LDA run on PdNi in C2/m, no. 12, (100) slab, film thickness 12.8 Å finished: density of states within about 0.2 eV of the Fermi level = 1.685 states/eV per atom, spin polarisation near the Fermi level = -78.47 %, largest spin moment on one atom = 0.847 μB
HSE06@PBE run on WS2 in P63/mmc, sheet, 2 layers finished: calculated smallest direct gap = 2.425 eV [experiment: bulk WS2 (P63/mmc): smallest direct gap 2.0 eV (300 K, A exciton transition energy, exciton binding not added)]
HSE run on Mg4CdO5 in Immm, (010) surface, 8.8 Å film finished: ionization potential = 6.01 eV
GGA-PBEsol run on tetragonal WSi2 in I4/mmm, neutral Si-on-W antisite, 27-atom cell finished: density of states within about 0.4 eV of the Fermi level = 0.229 states/eV per atom
GGA-PBE run on Pd2GeSi in Pmc21, Zn substituting for Si, 1 in 8 finished: substitution energy = -0.22 eV
GGA-PBE run on wurtzite GaAs in P6₃mc, no. 186 finished: formation energy = -0.34 eV per atom [experiment: GaAs (F-43m): formation enthalpy -71 kJ/mol, or -0.368 eV/atom (298 K)]
HSE06@PBE run on AlBNP in P3m1, no. 156 finished: calculated band gap = 2.12 eV
r²SCAN run on Ge₅Si₂C₅ in Pm, no. 6 finished: formation energy = 0.46 eV per atom